PBE+D3(BJ) gives Si2CGe (P3m1, No. 156) a density of states N(E) averaged over approximately E_F ± 0.2 eV of 0.213 states/eV per atom. PW91 predicts that neutral Co on the Fe site in LiMgPdSn-type CoFeVSi (32-atom supercell) has a density of states N(E) averaged over approximately E_F ± 0.4 eV of 0.625 states/eV per atom, an electron spin polarization in an energy window around E_F of 61.94 %, a total spin moment m_s of the cell of 16.49 μB and a max. atomic spin moment m_s of 1.069 μB. In the lab, Ni (Fm-3m) shows a saturation moment per atom of 0.6 μB (fcc). DFT-PBE gives nickel (Fm-3m, No. 225) a total magnetic moment per atom of 0.61 μB per atom. SevenNet-l3i5 (machine-learned potential) gives a neutral vacant La site in Ru2LaSi2 (I4/mmm, No. 139) (25 atoms per supercell, pure elements as reference) an E_form of 4.12 eV. DFT-PBEsol predicts that a neutral vacant Mg site (site 1 of 2) in ordered Mg0.75Zn0.25O (Pmmm, No. 47) (32-atom supercell) has a mean radial shift ⟨Δr⟩ of the defect's first neighbours (negative if inward) of 0.113 Å and a maximum atomic displacement in the host lattice of 0.128 Å. PBEsol0 predicts that Hg2Cd4Se5S (P3m1, No. 156) (remark: doubtful: it includes the strain energy of another functional's geometry) has an E_mix (ref. Cd2HgS3 and Cd2HgSe3, both P3m1) of 0.673 meV per atom. DFT-PBEsol gives AlGaCu2O4 (P-3m1, No. 164) (remark: doubtful) a directional harmonic mean hole mass ⟨1/m_h*⟩⁻¹ of 3.923 m₀. DFT-r2SCAN predicts that a (0 0 1)-oriented Ta2HfSi6 surface (C222, No. 21) (film thickness 19.9 Å) has a density of states N(E) averaged over approximately E_F ± 0.2 eV of 0.382 states/eV per atom. DFT (LDA) predicts that a sheet of WNbSe4 (Cm, No. 8) (1 layer thick) has a workfunction of 5.61 eV. DFT-HSE06 predicts that ilmenite potassium metaantimonate has a calculated smallest direct gap of 4.406 eV. HSE03 predicts that a neutral vacant F site (next to 4 Cs and 2 Rb) in ordered Cs0.75Rb0.25F (Pm-3m, No. 221) (32-atom supercell) has a calculated widest band gap in the vicinity of the Fermi level of 5.581 eV, a calculated HOMO-LUMO energy gap ΔE_HL of 0.520 eV, a total spin moment m_s of the cell of 1 μB and a max. atomic spin moment m_s of 0.020 μB. DFT-PBEsol gives a (0001)-oriented hexagonal diamond tin surface (film thickness: 3.8 Å, termination: H) an E_surf with the bulk solid and H2 molecules as reference states of 0.336 J/m^2. PBE0@PBE gives neutral Se on the S site (site 3 of 3) in Zn5S3SeTe (Cm, No. 8) (30-atom supercell) a calculated widest band gap in the vicinity of the Fermi level of 1.839 eV and a calculated HOMO-LUMO energy gap ΔE_HL of 1.839 eV. DFT-PBE predicts that a (001) film of platinum diarsenide (approximately 11 Å thick) has a workfunction of 4.63 eV. DFT-PBEsol gives AlGa3In2P6 (Cm, No. 8) a cell length a of 20.49 Å, a length of lattice vector b of 3.938 Å, a lattice parameter c of 6.493 Å and a conventional unit-cell parameter β of 90.03 °. DFT-PBE predicts that a neutral vacant Na site (next to 6 Cl) in Na3Cl2Br (P-6m2, No. 187) (24 atoms per supercell, pure elements as reference) has an E_form of 4.08 eV.